Computed values

Task: estimate the r²SCAN result for a (110) slab of Fe5PdPt4 in P4/mmm (film thickness 3.8 Å).
Answer: magnetic moment 1.9 μB per atom

Q: What does PBEsol give for a (100) slab of CrGeO4 in I41md (film thickness 9.3 Å)?
A: The magnetic moment is 0.3 μB per atom.

Task: estimate the HSEsol result for ClErO3Se in Pnma.
Answer: magnetic moment 0.5 μB per atom

Q: What does HSE06 give for Co2Ag3Cu3 in C2/m?
A: The magnetic moment is 0.5 μB per atom.

Task: estimate the LDA result for Br2I2LiMnNa in C2.
Answer: magnetic moment 0.7 μB per atom

Task: estimate the r²SCAN result for a (001) slab of MgS8V4 in F-43m (film thickness 4.9 Å).
Answer: magnetic moment 0.5 μB per atom

Task: estimate the TM result for CsVAs2S7 in C2.
Answer: magnetic moment 0.2 μB per atom

Task: estimate the r2SCAN+rVV10 result for the (100) surface of FeCo4 in I4/m (9.4 Å film).
Answer: magnetic moment 2.1 μB per atom